1. α-Sn, neutral oxygen interstitial, 32-atom simulation cell, with respect to the elemental phases: PBEsol formation energy -1.4 eV
2. Ta2VC3 in Immm, #71: r2SCAN D(E) averaged from about 0.2 eV below to about 0.2 eV above E_F 0.410 states/eV per atom
3. K2NaCl3 in P-3m1, O substituting for Cl (next to 6 K), 1 in 12: PBEsol lattice parameter a 4.205 Å, cell length c 10.47 Å, mean dopant-site bond length (CN = 6) 2.919 Å, change in average atomic volume -2.767 %
4. Li4NH in I41/a, Si substituting for N, 1 in 10: PBEsol+D3 net magnetic moment of the simulation cell (spin only) 1 Bohr magnetons, largest atomic spin magnetic moment 0.434 Bohr magnetons
5. GaAl5P2Sb4 in Cm, #8, neutral native gallium interstitial, 36-atom simulation cell, with respect to the elemental phases: WC (remark: doubtful: it includes the strain energy of another functional's geometry) formation energy 1.2 eV
6. SnGeSi in P3m1, Ga substituting for Sn (next to 3 Ge and 1 Si), 25% Ga: LDA D(E) averaged from about 0.4 eV below to about 0.4 eV above E_F 0.176 states/eV per atom
7. Co2ZnGe in Fm-3m, (110) surface, 8.0 Å film: PBEsol D(E) averaged from about 0.2 eV below to about 0.2 eV above E_F 0.829 states/eV per atom
8. W3MoS8 in P-6m2, #187, neutral vacant sulfur site (site 2 of 4), 48-atom simulation cell, with respect to the elemental phases: PET-OMat-S+D3(BJ) (machine-learned potential) formation energy 3.6 eV
9. WSSe, 2D slab: PBE (remark: doubtful) VBM depth below vacuum 5.1 eV
10. rutile HfO2 (001), 4.8 Å thick: PBE (remark: doubtful: it includes the strain energy of another functional's geometry) γ_surf 2.3 J/m^2
11. TiTa3Nb2N6 in Pm, #6: PBEsol D(E) averaged from about 0.4 eV below to about 0.4 eV above E_F 0.288 states/eV per atom
12. Ni2GeSi (010) in Pmc2_1, #26, 5.7 Å thick: PBEsol D(E) averaged from about 0.2 eV below to about 0.2 eV above E_F 0.630 states/eV per atom
13. InBP2 (11-20) in R3m, #160, 7.3 Å thick: LDA (remark: doubtful: it includes the strain energy of another functional's geometry) γ_surf 0.4 J/m^2
14. TiPtSi2 (100) in Pmn2_1, #31, 8.1 Å thick: revPBE D(E) averaged from about 0.2 eV below to about 0.2 eV above E_F 0.466 states/eV per atom
15. LiO4Br, chlorine at the bromine position in a sheet, 1 in every 4 substituted: PBE calculated widest DOS gap near the Fermi level E_F 3.483 eV, calculated HOMO-LUMO gap 3.483 eV
16. Cd3HgSe4 in P-43m, #215: PBEsol (remark: doubtful: it includes the strain energy of another functional's geometry) ΔE_mix vs. F-43m HgSe and F-43m CdSe 3.409 meV/atom
17. orthorhombic ZnGeN2 (100), 10.9 Å thick: PBE (remark: doubtful: it includes the strain energy of another functional's geometry) γ_surf 1.6 J/m^2
18. ScGaO3 in R3c, #161: LDA volume per atom 10 A^3/atom
19. BiSbSeTe2 in C2/m, sheet, 1 layer: HSE06 electron affinity χ 4.3 eV
20. MoSeTe in P-3m1, #164, 2D slab, 3-layer slab: HSE06@PBE calculated direct band gap 1.850 eV
21. Ga3Al2P4As in Imm2, #44, neutral vacant gallium site (next to 1 As and 3 P), calculated in a cell of 30 atoms: PBE (remark: doubtful: the moment doesn't fit the electron count, so bands are partly filled on this k-mesh) net magnetic moment of the simulation cell (spin only) 1.109 Bohr magnetons, largest atomic spin magnetic moment 0.162 Bohr magnetons
22. PdAu in R-3m, neutral Pd-on-Au antisite, 32-atom cell: PBEsol (remark: doubtful) D(E) averaged from about 0.4 eV below to about 0.4 eV above E_F 0.729 states/eV per atom
23. Cs2AgBiF6 in Fm-3m, #225, indium at the silver position, 1 in every 4 substituted: WC calculated widest DOS gap near the Fermi level E_F 1.938 eV, calculated HOMO-LUMO gap 1.938 eV
24. WC (10-10) in P6_3/mmc, #194, 12.6 Å thick: PBE γ_surf 2.5 J/m^2; vs experimental value: WC (P-6m2): mean surface energy 2.8 J/m²